First-principles data

When the Co(Ni) defect in B4NiZr (Cmmm, no. 65) (1 out of 4) is calculated with hybrid DFT (HSE06), the energy of substitution is -0.11 eV.
When Ga substituting for Hg (next to 2 Se and 2 Te) in Cd2Hg2Se3Te (P1) (1 in 8) is calculated with hybrid DFT (HSE06), the energy of substitution is 0.03 eV.
When the Cd(Bi) defect in Bi3Ca5 (P6_3/mcm, no. 193) (1 out of 12) is calculated with BEEF-vdW (remark: doubtful: it includes the strain energy of another functional's geometry), the energy of substitution is 1.59 eV.
When Zr substituting for La (next to 7 Ga) in La4RhGa3 (Pmm2) (1 in 16) is calculated with DFT-PBEsol, the energy of substitution is 0.49 eV.
When the Ge(Al) defect (site 2 of 3) in ordered In0.2Ga0.2Al0.6P (P1, no. 1) (1 out of 12) is calculated with PET-MAD-S 1.6 (machine-learned potential), the energy of substitution is 1.48 eV.
When the N(C) defect (next to 4 W) in C4SiTiW2 (P3m1, no. 156) (1 out of 16) is calculated with SG4 (remark: doubtful: it includes the strain energy of another functional's geometry), the energy of substitution is -1.29 eV.
When the Al(Ge) defect in GeIn2NiO6 (R3, no. 146) (1 out of 4) is calculated with hybrid DFT (HSE06) (remark: doubtful: it includes the strain energy of another functional's geometry), the energy of substitution is -1.09 eV.
When the Co(Rh) defect in Al7Rh2Ru5 (P2/m, no. 10) (1 out of 4) is calculated with hybrid DFT (HSE06) (remark: doubtful: it includes the strain energy of another functional's geometry), the energy of substitution is 2.01 eV.
We ran DFT-PBEsol on the Ag(Au) defect (next to 2 In and 4 Sn) in Au4InSn5 (C2/m, no. 12) (1 out of 20) and found that its energy of substitution is 0.50 eV.
When the Sn(Ge) defect in LiNbO3-type GeO3Zn (1 out of 8) is calculated with hybrid DFT (HSE06) (remark: doubtful: it includes the strain energy of another functional's geometry), the energy of substitution is 0.24 eV.
When the La(Sr) defect (site 1 of 2) in BrClCuO2Sr2 (I4mm, no. 107) (1 out of 10) is calculated with PET-OMAD-S (machine-learned potential), the energy of substitution is -0.08 eV.
When the I(S) defect in In3SSe2 (C2/m, no. 12) (1 out of 6) is calculated with rev-vdW-DF2 (remark: doubtful: it includes the strain energy of another functional's geometry), the energy of substitution is 0.41 eV.
When the Cl(O) defect in BaCu2O4 (I4_1/a, no. 88) (1 out of 16) is calculated with hybrid DFT (HSE06) (remark: doubtful: it includes the strain energy of another functional's geometry), the energy of substitution is 0.59 eV.
When the Au(Pt) defect in GaGePt (F-43m, no. 216) (1 out of 8) is calculated with DFT (LDA) (remark: doubtful: it includes the strain energy of another functional's geometry), the energy of substitution is 0.97 eV.
When the Ag(Cu) defect (site 1 of 4) in Cu8Mg3Y (Cm, no. 8) (1 out of 24) is calculated with PET-OMat-S (machine-learned potential), the energy of substitution is 0.22 eV.
We ran r2SCAN+D3(BJ) on the Cu(Si) defect in beta-O7Si2Y2 (C2/m, no. 12) (1 out of 6) and found that its energy of substitution is 10.71 eV.
When the P(O) defect (site 1 of 2) in paramelaconite (Cu4O3) (1 out of 12) is calculated with DFT-PBEsol (remark: doubtful: it relaxed to a cell whose proportions differ from the given one's by over 8%), the energy of substitution is 2.59 eV.
We ran DFT-PBEsol on the As(Sn) defect in FeNb6Sn2 (P31m, no. 157) (1 out of 6) and found that its energy of substitution is -1.38 eV.
When B substituting for N in Nb2CN (Cmc21) (1 in 8) is calculated with r2SCAN-L (remark: doubtful: it includes the strain energy of another functional's geometry), the energy of substitution is 3.55 eV.
When the Ra(K) defect in rhombohedral KNbO3 (R3m, no. 160) (1 out of 7) is calculated with PET-MAD-S 1.6 (machine-learned potential), the energy of substitution is -1.82 eV.
When the O(N) defect in ε-NTi2 (1 out of 8) is calculated with MACE-MPA-0 (machine-learned potential), the energy of substitution is -1.59 eV.
We ran DFT-PBEsol on the Si(Pt) defect in L10 CoPt (P4/mmm, no. 123) (1 out of 16) and found that its energy of substitution is -0.77 eV.
When the Co(Nb) defect in A15 AlNb3 (Pm-3n, no. 223) (1 out of 24) is calculated with DFT (r2SCAN), the energy of substitution is 0.37 eV.
We ran r2SCAN+SOC on the Br(S) defect in PPtS (P2_13, no. 198) (1 out of 16) (remark: doubtful: it includes the strain energy of another functional's geometry) and found that its energy of substitution is 1.65 eV.
We ran r2SCAN+rVV10 on As substituting for Ge (site 2 of 7) in SnGe6 (Imm2) (1 in 24) (remark: doubtful: it includes the strain energy of another functional's geometry) and found that its energy of substitution is 0.61 eV.
When Y substituting for La (6-fold site) in La4Ti3O12 (R-3) (1 in 12) is calculated with PET-OMat-S+D3(BJ) (machine-learned potential), the energy of substitution is 0.18 eV.
We ran hybrid DFT (HSE06) on C substituting for Zn in spinel ZnGa2O4 (Fd-3m) (1 in 4) (remark: doubtful: it includes the strain energy of another functional's geometry) and found that its energy of substitution is 6.30 eV.
We ran PET-OMAD-S (machine-learned potential) on the Ga(In) defect in HfIn2Pd (P4/mmm, no. 123) (1 out of 16) and found that its energy of substitution is -0.20 eV.
We ran WC on the Rh(Co) defect (site 2 of 3) in B4Co5La2 (Fmmm, no. 69) (1 out of 15) (remark: doubtful: it includes the strain energy of another functional's geometry) and found that its energy of substitution is -0.44 eV.
When the Mg(Sn) defect in RuSn2 (I4/mcm, no. 140) (1 out of 16) is calculated with optB88-vdW (remark: doubtful: it includes the strain energy of another functional's geometry), the energy of substitution is -0.22 eV.
We ran DFT-PBEsol on Al substituting for Ga (site 2 of 3) in In3Ga3PAs5 (Cm) (1 in 9) and found that its energy of substitution is -0.27 eV.
We ran DFT-PBEsol on the Pb(In) defect in CHf2InTi (P2/m, no. 10) (1 out of 6) (remark: doubtful: it relaxed to a cell whose proportions differ from the given one's by over 8%) and found that its energy of substitution is 0.61 eV.